GFN1-xTB (tight binding) predicts that a palladium atom occupying a niobium lattice site in 2H-niobium disulphide (sublattice concentration 1/8) (remark: doubtful: it relaxed to a cell whose proportions differ from the given one's by over 8%) has a mean density of states in a window of roughly ±0.4 eV centred on E_F of 0.708 states/eV per atom.
DFT-HSE06 predicts that a neutral Y vacancy (3-fold site) in Y5Ir2Sb [Fmmm] (32-atom cell) has a mean density of states in a window of roughly ±0.4 eV centred on E_F of 0.655 states/eV per atom.
BEEF-vdW gives a rhenium atom occupying an iron lattice site in linzhiite (iron disilicide) (sublattice concentration 1/8) a mean density of states in a window of roughly ±0.4 eV centred on E_F of 0.353 states/eV per atom.
DFT-PBEsol gives full-Heusler LiIrGa₂ a mean density of states in a window of roughly ±0.4 eV centred on E_F of 0.407 states/eV per atom.
DFT (LDA) predicts that a neutral nickel monovacancy in Al1 Fe1 Ni1 Ti1 [F-43m] (simulation box of 32 atoms) has a mean density of states in a window of roughly ±0.4 eV centred on E_F of 0.670 states/eV per atom, a near-E_F spin polarization of 0.66 % and a total spin moment per cell of 0.248 Bohr magnetons.
rSCAN predicts that a neutral scandium antisite on the indium site in In2 Sc1 Zr9 [P4/mmm] (simulation box of 24 atoms) has a mean density of states in a window of roughly ±0.4 eV centred on E_F of 1.135 states/eV per atom.
WC predicts that a neutral interstitial hydrogen atom in Mg2 Pd3 Sc1 [P4/mmm] (simulation box of 24 atoms) has a mean density of states in a window of roughly ±0.4 eV centred on E_F of 0.431 states/eV per atom.
DFT-r2SCAN predicts that Ge1 Hf2 [P-62m] has a mean density of states in a window of roughly ±0.4 eV centred on E_F of 0.459 states/eV per atom.
HSEsol gives a barium atom occupying a strontium lattice site in As2 Co1 Ru1 Sr1 [I-4m2] (sublattice concentration 1/5) a mean density of states in a window of roughly ±0.4 eV centred on E_F of 0.288 states/eV per atom.
DFT-r2SCAN predicts that Ge3 Ni3 Si1 [Cm] has a mean density of states in a window of roughly ±0.4 eV centred on E_F of 0.336 states/eV per atom and an excess enthalpy over a mechanical mixture of R-3m Ni₃Si₄ and R-3m Ni₃Ge₄ of -2.706 meV/atom.
DFT-r2SCAN predicts that Al3 Ir1 Mg2 [P6₃/mmc] has a mean density of states in a window of roughly ±0.4 eV centred on E_F of 0.371 states/eV per atom.
DFT-r2SCAN predicts that Al1 Ga1 Mo4 W2 [Pmmm] has a mean density of states in a window of roughly ±0.4 eV centred on E_F of 0.402 states/eV per atom, a polycrystalline shear modulus in the Voigt-Reuss-Hill approximation of 135.9 GPa, a polycrystalline Young's modulus (Hill) of 345.4 GPa, an excess enthalpy over a mechanical mixture of P42/mmc WMo₂Al and P42/mmc WMo₂Ga of -0.856 meV/atom, a Poisson's ratio (Voigt–Reuss–Hill average) of 0.271 and a polycrystalline longitudinal sound velocity of 6.102 km s⁻¹.
BEEF-vdW predicts that Eu1 O2 Rb1 [R-3m] has a mean density of states in a window of roughly ±0.4 eV centred on E_F of 0.841 states/eV per atom, a near-E_F spin polarization of 100 % and a largest local spin magnetic moment μ_spin of 6.088 Bohr magnetons.
r2SCAN+rVV10 predicts that a neutral interstitial oxygen atom in As1 Mn1 Ni14 [P4/mmm] (simulation box of 32 atoms) has a mean density of states in a window of roughly ±0.4 eV centred on E_F of 1.003 states/eV per atom, a near-E_F spin polarization of -62.40 %, a total spin moment per cell of 25.37 Bohr magnetons and a largest local spin magnetic moment μ_spin of 3.670 Bohr magnetons.
HSE03 gives Hf substituting for Ta (3-fold site) in Ta3AlC2 [P63/mmc] (4.17% Hf) a mean density of states in a window of roughly ±0.4 eV centred on E_F of 0.200 states/eV per atom.
r2SCAN+SOC predicts that an oxygen atom occupying a nitrogen lattice site (site 1 of 4) in Hf2 N7 Ti5 [R-3m] (14.3% O-doped) has a mean density of states in a window of roughly ±0.4 eV centred on E_F of 0.389 states/eV per atom.